(NH4)2SiF6 (Fm-3m): theory against experiment

Density
- calculated, rev-vdW-DF2: 1.82 g/cm³
- measured: 2.011 g/cm³ (α, cubic)
- measured: 2 g/cm³ (cryptohalite, observed)
- measured: 2.01 g/cm³

Formation energy
- calculated, rev-vdW-DF2: -1.625 eV/atom
- measured: -2681.7 kJ/mol, or -1.6349 eV/atom (formation enthalpy, 298 K)
- measured: -629.7 kcal/mol, or -1.606 eV/atom (formation enthalpy, 298 K)